rev-vdW-DF2 gives the reaction Ir(CH2CHCHCH2)(Cp)* → Ir(CH2CHCHCH2)* + (Cp)* on Ir(211) precovered with 5.5 H per nm² (periodic surface cell of 1.82 square nanometres) (remark: this method missed its lab check on clean surfaces' barriers; the barrier may be far too high, as the path may not begin at the reactant's lowest pose; the clean surface was searched harder than the layer; DFT didn't follow the whole path; the clean surface's value is doubtful; it binds differently on the clean surface) an ETS(covered) − ETS(clean), both relative to the gas phase of 2.62 eV.
r²SCAN ΔSCF on r²SCAN+rVV10 geometries gives a surface Zn atom (bonded to 4 O; 1.3 Å below the adsorbate-free surface's top heavy atom; one of 2 alike) beside the adsorbed product of the step OH* + H2S → SH* + H2O on hydroxylated wurtzite ZnO(0001), with 5.6 bridging OH per nm² (coverage 0.92 per nm²) (remark: its lab check passed, but had no case like this; the slab has an unscreened polarization field; the product may have lower forms) a ΔBE_final(Zn 2p3/2) vs. substrate peak of 0.20 eV.
DD-PBE0 on HSE06 geometries gives a substitutional Li dopant (Li_C) in diamond (C) (charge 0, spin 3/2, about C3v symmetry, nucleus: C with 3 C at 1.48 Å and 1 Li at 1.74 Å, with the most spin) an isotropic ¹³C hyperfine coupling constant of 26.3 MHz, an axial component b of the carbon-13 hyperfine tensor (A∥ = a + 2b) of 21.5 MHz and a spin-up minus spin-down electron count in the atom's Voronoi cell of 0.510 electrons.
r²SCAN gives Al0.67Sc0.33N:Zn,O (layered hexagonal, planarity enforced, Zn = 4.17% of cations, O = 4.17% of anions) (stress-free, Al30Sc16Zn2N46O2 SQS supercell, one configuration) (remark: not checked against measurements) a ΔE vs. wurtzite (B4) of 92.9 meV per formula unit.
r²SCAN+rVV10 predicts that substitutional Ti on the Al site (Ti_Al) in Al2SbAs in P-4m2, tetragonal (alloy with ordered site occupancies) has a net atomic charge of Ti from Bader analysis, defect charge state +1 of 1.46 e, a net atomic charge of Ti from Bader analysis, defect charge state 0 of 1.38 e and a net atomic charge of Ti from Bader analysis, defect charge state -1 of 1.21 e.
rev-vdW-DF2 predicts that the reaction Co(EtCp)2* → Co(EtCp)* + (EtCp)* on Si-terminated CoSi2(111) precovered with 5.4 Cl per nm² (periodic surface cell of 1.49 square nanometres) (remark: the saddle has no imaginary mode on a rigid slab; DFT didn't follow the whole path; the saddle is mainly another motion than the bond's breaking) has a dTS(Co-C), breaking bond of 2.15 Å, a total net Bader charge of the adsorbed species in the TS geometry of -0.70 e and a change in forward activation energy on including zero-point energy of -0.16 eV.
B3LYP-D4/C-PCM predicts that aqueous cleavage of the Si-C bond of SiF3-CH2SiH3 (a cluster model of SiC or SiCO) by two HF molecules (reactants plus 3 explicit H2O, preformed etchant complex conc. 1 M, associative mechanism) (remark: this method missed its lab check) has a Gibbs free energy rise ΔG (25 °C, between the two barrier-defining points of ωB97M-V) of 155.2 kJ/mol.
RPBE//rev-vdW-DF2 predicts that the reaction Rh(acac)(cod)(g) + BH3(g) → Rh(s) + BH2OC(CH3)(CHC(CH3)(O))(g) + 19/20 CHCCHCHCCH(g) + 23/10 CH4(g) (acac: acetylacetonate, cod: 1,5-cyclooctadiene) (remark: this method missed its lab check, putting depositions too far uphill) has an electronic reaction energy ΔEr of 0.17 eV, a free energy of reaction, ΔGr, at 200 °C and a partial pressure of 1 bar for each gas of -2.09 eV, a free energy of reaction, ΔGr, at 300 °C and a partial pressure of 1 bar for each gas of -2.53 eV and a free energy of reaction, ΔGr, at 400 °C and a partial pressure of 1 bar for each gas of -2.96 eV.
PBEsol gives interstitial B at the metastable form of the coincidence interface of C54 TiSi2(001) with N-terminated TiN(111) (one solute atom per 1.38 nm², matched at 7:19 surface cells, rotated by 4.2°, TiN strained by -3.1% and -3.6%, with a the shortest axis and c the longest) (remark: the same calculation in r2SCAN missed its lab check; an idealized interface, with no sites tried inside the TiN; the clean interface may be only metastable; the fracture surfaces are metastable; may depend strongly on the coverage; the conductor would break within itself first) a Rice-Wang ΔW_sep per solute, solute retained on the cleaved TiSi2 surface (< 0 embrittling) of -0.51 eV.
r²SCAN predicts that a Ga atom (bonded to 4 O; 3.77 Å from the defect) at an O vacancy (charge 0; the missing O was bonded to 2 Ga and 1 Zn; nearest metals Ga at 1.5 Å, Ga at 1.6 Å, Zn at 1.9 Å, Ga at 3.5 Å and Zn at 3.5 Å) in a-InGaZnO (In:Ga:Zn = 1:3:2) (remark: such values missed their lab check; a learned potential made the glass) has a ⁷¹Ga quadrupolar coupling constant C_Q of -11.4 MHz and an asymmetry parameter η of the electric field gradient tensor of 0.77.
HSE06 ΔSCF on r²SCAN geometries gives La on Al's site next to Si on Al's site in α-Al2O3 in R-3c (charge -1, atom: Al with 6 O at 2.00 to 2.04 Å and 1 Si at 2.30 Å, 2.3 Å from the defect) (remark: such values missed their lab check, which had only other elements) an Al 2p core-level binding energy shift from the defect-free crystal of -0.88 eV.
TASK on r²SCAN geometries predicts that cubic SrTiO3 (Pm-3m) with Nb on 3.7% of the Ti sites (6.2×10²⁰ cm⁻³) (periodic array of neutral dopants, at the undoped r2SCAN lattice, no spin-orbit coupling) (remark: not checked against measurements; forms that distort the whole host were lower) has a doping-induced valence band edge shift (aligned at the host cores) of -0.047 eV, a VBM spectral weight of 100 %, a niobium character of the valence band edge of 0.0 %, a ΔEC on doping (host-core aligned) of 0.013 eV, a Bloch spectral weight of the CB edge of 95 % and a Nb share of the CB edge of 5.0 %.